Within SevenNet-0 (machine-learned potential), a V$_{\mathrm{O}}^{0}$ center (next to 3 In and 1 Zn) in CdZnIn$_4$O$_8$ (space group #216) (relative to the pure elements, supercell of 28 atoms) is found to have a formation enthalpy of 3.83 eV. Within DFT-PBE, TaVB$_4$ (space group #71) is found to have an energy of mixing ΔE$_{mix}$ (reference states: TaB$_2$ and VB$_2$, both in space group P6/mmm) of 9.156 meV per atom, a Poisson's ratio (Hill) of 0.195, a polycrystalline longitudinal sound velocity of 8.167 km s⁻¹, a transverse sound velocity v$_t$ of the polycrystalline aggregate of 5.025 km s⁻¹ and a θ$_D$^el of 804.9 K. Within r2SCAN+rVV10, a (10$\bar{1}$0) slab of hcp yttrium (9.3 Å thick layer) is found to have a work function φ of 3.45 eV. In experiments on Y (P63/mmc), the work function is 3.23 eV. A Mg$_{\mathrm{Ag}}$ center (site 4 of 4) in Ag$_9$In$_2$Sn (space group #10) (1-in-18 replacement) was studied in PET-OMAD-S (machine-learned potential), where its substitutional energy equals -0.50 eV.